Simulation summary

harmonic transition-state theory on RPBE//rev-vdW-DF2 predicts that C2(ads) → 2 C(ads) on Mo(321) has a log10 of the forward rate constant in s⁻¹ at 200 °C of -3.7, a log10 of the forward rate constant in s⁻¹ at 300 °C of -0.7, a log10 of the forward rate constant in s⁻¹ at 400 °C of 1.4 and a log₁₀(k_−1/s⁻¹), reverse step, per site with θ = 1 for each reacting adsorbate, T = 300 °C of 2.2.
harmonic transition-state theory on optB88-vdW//rev-vdW-DF2 gives the surface step CHCHCCH$_2$O* + O* → CCHCCH$_2$O* + OH* on the (10-11) face of ruthenium (remark: the same calculation in rev-vdW-DF2 missed its lab check on barriers) a lg(k$_f$/s⁻¹) at 200 °C, site-normalised, unit coverages of -0.3, a lg(k$_f$/s⁻¹) at 300 °C, site-normalised, unit coverages of 2.1, a lg(k$_f$/s⁻¹) at 400 °C, site-normalised, unit coverages of 3.7 and a log₁₀(k_−1/s⁻¹), reverse step, per site with θ = 1 for each reacting adsorbate, T = 300 °C of 6.5.